Computed values

MgY2N (space group P63/mmc), Cd substituting for Mg, 1/8 substitution / DFT (PBEsol) / density of states within about 0.4 eV of the Fermi level 0.845 states/eV per atom
Ti4Cu3Al (space group P4mm) / mBEEF / density of states within about 0.4 eV of the Fermi level 0.518 states/eV per atom
ζ′-Au5Sn, Sb substituting for Au (next to 9 Au and 3 Sn), 1/20 substitution / HSE06 hybrid DFT (remark: doubtful) / density of states within about 0.4 eV of the Fermi level 0.227 states/eV per atom
SrNi2Ga2 (space group Cmme) / HSE06 hybrid DFT / density of states within about 0.4 eV of the Fermi level 0.433 states/eV per atom
Mg3TiTa3N8 (space group R-3m), neutral vacant Ta site, supercell of 30 atoms / HSE06 hybrid DFT / density of states within about 0.4 eV of the Fermi level 0.109 states/eV per atom
Cu2VS4, P substituting for S in a sheet, 1/16 substitution / BEEF-vdW / density of states within about 0.4 eV of the Fermi level 0.369 states/eV per atom
CoNi2Au6Ga6 (space group R3) / HISS / density of states within about 0.4 eV of the Fermi level 0.327 states/eV per atom
CrIr3 (space group Pm-3m), Nb substituting for Cr, 1/8 substitution / HSE06 hybrid DFT / density of states within about 0.4 eV of the Fermi level 0.540 states/eV per atom / spin polarisation near the Fermi level 38.13 % / largest spin moment on one atom 3.025 μB
Ba3Fe2InO9 (space group P-3m1) / r2SCAN+rVV10 / density of states within about 0.4 eV of the Fermi level 0.142 states/eV per atom / spin polarisation near the Fermi level 60.16 % / largest spin moment on one atom 3.010 μB
Mg4RhGa (space group I4/mcm), Pb substituting for Ga, 1 in 4 / TPSS / density of states within about 0.4 eV of the Fermi level 0.380 states/eV per atom
Nb6WZn (space group I4/mmm), Ga substituting for Zn, 1 in 4 / rev-vdW-DF2 / density of states within about 0.4 eV of the Fermi level 0.990 states/eV per atom
YbPd2Si (space group Pnma) / optPBE-vdW / density of states within about 0.4 eV of the Fermi level 0.377 states/eV per atom